crystal, space group, system, theory, remark, enthalpy of formation [eV/atom], experimental value
ThSb2, P4/nmm, -, rev-vdW-DF2, doubtful: it includes the strain energy of another functional's geometry, -0.80, -
tetragonal MoGe2, -, -, DFT-PBE, -, -0.16, -
cubic NbC, -, -, DFT-r2SCAN, -, -0.69, "formation enthalpy = -33.2 kcal/mol, or -0.72 eV/atom (298 K)"
Cd4S2SeTe, Cm, -, DFT-PBEsol, -, -0.52, -
Cd2SiGeO6, R-3, -, MACE-MPA-0 (machine-learned potential), -, -1.73, -
In4PAs3, Pm, -, DFT-PBEsol, -, -0.18, -
ZrTi2Ta2N5, Immm, -, PET-OMat-S (machine-learned potential), -, -1.44, -
GaRu3, P6_3/mmc, -, DFT-PBEsol, -, 0.06, -
Ga2In4P3As3, Cm, -, DFT-r2SCAN, -, -0.40, -
WN, P6_3mc, -, PET-OMat-S (machine-learned potential), -, -0.18, "WN (δ, WC-type, P-6m2): formation enthalpy = -24.5 kJ/mol, or -0.127 eV/atom (298 K)"
InHf, Pnma, -, DFT-PBE, doubtful: it includes the strain energy of another functional's geometry, 0.00, -
Zr2Te3Se, -, free-standing 2D crystal, PET-MAD-S 1.6 (machine-learned potential), -, -1.18, -
NbSTe, R3m, -, vdW-DF-C09, doubtful: it includes the strain energy of another functional's geometry, -0.82, -
Al12Sb3PAs8, Cm, -, DFT-PBE, -, -0.40, -
Ba3Sr2Al9, R3m, -, LAK, doubtful: it includes the strain energy of another functional's geometry, -0.22, -
MoTiC, P3m1, -, DFT-PBE, -, -0.50, -
SnGe3HfSiN8, Pm, -, PET-MAD-S 1.6 (machine-learned potential), -, -0.46, -
Ta2O5, Cmmm, -, DFT-PBEsol, -, -2.88, Ta2O5 (phase not stated): formation enthalpy = -486 kcal/mol (298 K)
LiAsSe2, Cc, -, PET-MAD-S 1.6 (machine-learned potential), -, -0.64, -
Ti2N2ClBr, Pmm2, -, PBE+D3(BJ), -, -1.56, -
NbHfCN, R3m, -, DFT (LDA), -, -1.38, -
Zn2Al2InScO8, Pm, -, DFT-PBE, -, -2.38, -
NiPt2Pd3Si3, Pm, -, DFT-PBEsol, -, -0.73, -
Cu2NiCo, Pmm2, -, SevenNet-l3i5 (machine-learned potential), -, 0.04, -